## amorphous SiO₂ film surface with an areal OH density of 4.1/nm², reaction [C11H19O2]* + Mo(CO)6 → [C11H19O2]Mo(CO)5* + CO at a full inhibitor layer of 2,2,6,6-tetramethyl-3,5-heptanedione (enol) (bound by Hthd + OH* → C11H19O2* + H2O; 1.4 per nm²), less one molecule per cell,, 1.45 nm² surface unit cell, gas-phase pressure of 10 Pa
transition-state theory on optB88-vdW//r2SCAN+rVV10 results
remark: not checked against measurements; from a constrained structure, not a true saddle; one patch of a glass that a learned potential made; other bonds change too; the slab has a lower form; with estimated vibrations
log10 of the site-normalized net reaction rate in s⁻¹ at 150 °C, with competing channels neglected: -21.9
log10 of the site-normalized net reaction rate in s⁻¹ at 250 °C, with competing channels neglected: -17.8
log10 of the site-normalized net reaction rate in s⁻¹ at 350 °C, with competing channels neglected: -15.0

## W(110) (clean surface), reaction Hf(NMe2)4 → Hf(NMe2)3* + NMe2* (Hf(NMe2)4 = tetrakis(dimethylamido)hafnium) at a full inhibitor layer of 1-hexyne (bound by BuCCH → C6H9* + ½ H2; 5.4 per nm²), 1.48 nm² surface unit cell, gas-phase pressure of 10 Pa
transition-state theory on optB88-vdW//r2SCAN+rVV10 results
remark: not checked against measurements; from a constrained structure, not a true saddle; the final products' energy is unknown; with estimated vibrations
log10 of the site-normalized net reaction rate in s⁻¹ at 150 °C, with competing channels neglected: -69.1
log10 of the site-normalized net reaction rate in s⁻¹ at 250 °C, with competing channels neglected: -57.2
log10 of the site-normalized net reaction rate in s⁻¹ at 350 °C, with competing channels neglected: -49.1

## Ru(0001) (clean surface), reaction AlMe3 → C3H8Al* + H* (by C-H scission; AlMe3 = trimethylaluminium) at a full inhibitor layer of (dimethylamino)trimethylsilane (bound by SiMe3(NMe2) → SiC5H14N* + ½ H2; 1.9 per nm²), 1.57 nm² surface unit cell, gas-phase pressure of 10 Pa
transition-state theory on optB88-vdW//r2SCAN+rVV10 results
remark: not checked against measurements; from a constrained structure, not a true saddle; the inhibitors move aside, over an unknown barrier; the top may be a constrained point on the way into the layer; with estimated vibrations
log10 of the site-normalized net reaction rate in s⁻¹ at 150 °C, with competing channels neglected: 2.1
log10 of the site-normalized net reaction rate in s⁻¹ at 250 °C, with competing channels neglected: 1.8
log10 of the site-normalized net reaction rate in s⁻¹ at 350 °C, with competing channels neglected: 1.6

## Cu(111) (clean surface), reaction Si2Cl6 → Si(SiCl3)Cl2* + Cl* at a full inhibitor layer of butanethiol (bound by BuSH → C4H9S* + ½ H2; 6.1 per nm²), 1.48 nm² surface unit cell, gas-phase pressure of 10 Pa
transition-state theory on r2SCAN+rVV10 results
remark: not checked against measurements; a surface atom is drawn up, over an unknown barrier; from a constrained structure, not a true saddle; its electronic state is in doubt; the final products' energy is unknown; with estimated vibrations
log10 of the site-normalized net reaction rate in s⁻¹ at 250 °C, with competing channels neglected: -22.4
log10 of the site-normalized net reaction rate in s⁻¹ at 400 °C, with competing channels neglected: -17.4
log10 of the site-normalized net reaction rate in s⁻¹ at 550 °C, with competing channels neglected: -14.2

## amorphous Al₂O₃ film surface with an areal OH density of 7.2/nm², reaction O-H* + MoOF4 → O-MoOF3* + HF at a full inhibitor layer of aniline (bound by aniline + OH* → C6H6N* + H2O; 4.5 per nm²), 1.11 nm² surface unit cell, gas-phase pressure of 10 Pa
transition-state theory on optB88-vdW//r2SCAN+rVV10 results
remark: not checked against measurements; from a constrained structure, not a true saddle; includes a rearrangement of the surface; one patch of a glass that a learned potential made; other bonds change too; the slab has a lower form; the true top may be higher; with estimated vibrations
log10 of the site-normalized net reaction rate in s⁻¹ at 250 °C, with competing channels neglected: -15.8
log10 of the site-normalized net reaction rate in s⁻¹ at 400 °C, with competing channels neglected: -12.5
log10 of the site-normalized net reaction rate in s⁻¹ at 550 °C, with competing channels neglected: -10.4

## amorphous Si3N4 with 4.3 NH2 and 4.3 NH per nm², reaction C4H7O2* + H* → nPrCOOH at a full inhibitor layer of butanoic acid (bound by nPrCOOH + NH2* → C4H7O2* + NH3; 4.3 per nm²), 1.16 nm² cell
transition-state theory on r2SCAN+rVV10 results
remark: this method missed its lab check on layers' densities and losses; a higher saddle may lie on the way; its edge-sharing tetrahedra may be unusually reactive; one patch of a glass that a learned potential made; the loss may only thin the layer; the slab has a lower form; with estimated vibrations
log10 of the site-normalized net reaction rate in s⁻¹ at 150 °C, with competing channels neglected: -33.3
log10 of the site-normalized net reaction rate in s⁻¹ at 250 °C, with competing channels neglected: -23.5
log10 of the site-normalized net reaction rate in s⁻¹ at 350 °C, with competing channels neglected: -16.9
log10 of the site-normalized net reaction rate in s⁻¹ at 450 °C, with competing channels neglected: -12.2

## hydroxylated monoclinic ZrO2(-111), with 4.5 bridging OH per nm², carrying the product of O-H* + RuCp2 → O-Ru(C5H5)* + CpH, reaction Ru(C5H5)* + H2 → RuH(C5H5)* + H* (with that H on an atom that held the fragment), 1.33 nm² surface unit cell, gas-phase pressure of 10 Pa
transition-state theory on r2SCAN+rVV10 results
remark: not checked against measurements; a lower path may exist; the precursor's own reaction is doubtful; the product can fall back, so it assumes a further step that takes 1 s
log10 of the site-normalized net reaction rate in s⁻¹ at 150 °C, with competing channels neglected: -7.4
log10 of the site-normalized net reaction rate in s⁻¹ at 250 °C, with competing channels neglected: -6.6
log10 of the site-normalized net reaction rate in s⁻¹ at 350 °C, with competing channels neglected: -7.2
log10 of the site-normalized net reaction rate in s⁻¹ at 450 °C, with competing channels neglected: -7.6

## Mo(110) (clean surface), reaction MoO2Cl2 → MoOCl2* + O* at a full inhibitor layer of methanesulfonic acid (bound by MeSO3H → CH3SO3* + ½ H2; 5.9 per nm²), 1.54 nm² surface unit cell, gas-phase pressure of 10 Pa
transition-state theory on r2SCAN+rVV10 results
remark: not checked against measurements; an inhibitor lifts off the surface, over an unknown barrier; from a constrained structure, not a true saddle; includes a rearrangement of the surface; the inhibitors move aside, over an unknown barrier; the product can fall back, so it assumes a further step that takes 1 s; the top may be a constrained point on the way into the layer; with estimated vibrations
log10 of the site-normalized net reaction rate in s⁻¹ at 250 °C, with competing channels neglected: -5.2
log10 of the site-normalized net reaction rate in s⁻¹ at 400 °C, with competing channels neglected: -6.9
log10 of the site-normalized net reaction rate in s⁻¹ at 550 °C, with competing channels neglected: -8.2

## OH- and H-passivated Si(100)-(2×1) with one of each on every dimer and the OH groups lined up on a single side of the row, reaction OH* + BuSH → SBu* + H2O (BuSH = butanethiol), 1.18 nm² surface unit cell, gas-phase pressure of 10 Pa
transition-state theory on HSE06-D3(BJ)//r2SCAN+rVV10 results
remark: r2SCAN+rVV10 missed its lab check on sticking probabilities
log10 of the site-normalized net reaction rate in s⁻¹ at 150 °C, with competing channels neglected: -6.8
log10 of the site-normalized net reaction rate in s⁻¹ at 250 °C, with competing channels neglected: -5.9
log10 of the site-normalized net reaction rate in s⁻¹ at 350 °C, with competing channels neglected: -5.2
log10 of the site-normalized net reaction rate in s⁻¹ at 450 °C, with competing channels neglected: -4.7

## clean TiN(100), reaction MoO2Cl2 → MoO2Cl* + Cl* at a full inhibitor layer of aniline (bound by aniline → C6H6N* + ½ H2; 4.5 per nm²), less one molecule per cell,, 1.78 nm² surface unit cell, gas-phase pressure of 10 Pa
transition-state theory on optB88-vdW//r2SCAN+rVV10 results
remark: not checked against measurements; the product can fall back, so it assumes a further step that takes 1 s; with estimated vibrations
log10 of the site-normalized net reaction rate in s⁻¹ at 250 °C, with competing channels neglected: -6.2
log10 of the site-normalized net reaction rate in s⁻¹ at 400 °C, with competing channels neglected: -4.6
log10 of the site-normalized net reaction rate in s⁻¹ at 550 °C, with competing channels neglected: -3.5

## amorphous HfO₂ film surface with an areal OH density of 6.7/nm², reaction O-H* + SiPh(OMe)3 → O-SiPh(OMe)2* + MeOH (SiPh(OMe)3 = trimethoxy(phenyl)silane), 1.19 nm² surface unit cell, gas-phase pressure of 10 Pa
transition-state theory on rev-vdW-DF2//r2SCAN+rVV10 results
remark: this method missed its lab check on sticking probabilities; includes a surface proton's move; one patch of a glass that a learned potential made; the saddle covers only part of the step
log10 of the site-normalized net reaction rate in s⁻¹ at 150 °C, with competing channels neglected: 3.2
log10 of the site-normalized net reaction rate in s⁻¹ at 250 °C, with competing channels neglected: 1.8
log10 of the site-normalized net reaction rate in s⁻¹ at 350 °C, with competing channels neglected: 0.7
log10 of the site-normalized net reaction rate in s⁻¹ at 450 °C, with competing channels neglected: 0.0

## amorphous Ta₂O₅ film surface with an areal OH density of 4.7/nm², reaction O-H* + Ru(tmm)(CO)3 → O-Ru(CO)3(tmm·H)* (Ru(tmm)(CO)3 = tricarbonyl(trimethylenemethane)ruthenium) at a full inhibitor layer of bis(dimethylamino)dimethylsilane (bound by SiMe2(NMe2)2 + H* → SiC4H12N* + C2H7N; 3.1 per nm²), less one molecule per cell,, 1.27 nm² surface unit cell, gas-phase pressure of 10 Pa
transition-state theory on rev-vdW-DF2//r2SCAN+rVV10 results
remark: not checked against measurements; from a constrained structure, not a true saddle; one patch of a glass that a learned potential made; the product can fall back, so it assumes a further step that takes 1 s; the slab has a lower form; with estimated vibrations
log10 of the site-normalized net reaction rate in s⁻¹ at 150 °C, with competing channels neglected: -15.2
log10 of the site-normalized net reaction rate in s⁻¹ at 250 °C, with competing channels neglected: -15.0
log10 of the site-normalized net reaction rate in s⁻¹ at 350 °C, with competing channels neglected: -14.9

## clean C54-TiSi₂(001) surface, reaction C4H10O3P* → C4H10O2P* + O* at a full inhibitor layer of butylphosphonic acid (bound by BuPO3H2 → PC4H10O3* + H*; 3.8 per nm²), 1.57 nm² surface unit cell
transition-state theory on rev-vdW-DF2//r2SCAN+rVV10 results
remark: r2SCAN+rVV10 missed its lab check on layers' densities and losses; a higher saddle may lie on the way; faster ways of decomposing weren't searched; the product can fall back, so it assumes a further step that takes 1 s; the products may lie far above their lowest places; the slab has a lower form
log10 of the site-normalized net reaction rate in s⁻¹ at 150 °C, with competing channels neglected: -4.1
log10 of the site-normalized net reaction rate in s⁻¹ at 250 °C, with competing channels neglected: -2.4
log10 of the site-normalized net reaction rate in s⁻¹ at 350 °C, with competing channels neglected: -2.0
log10 of the site-normalized net reaction rate in s⁻¹ at 450 °C, with competing channels neglected: -1.7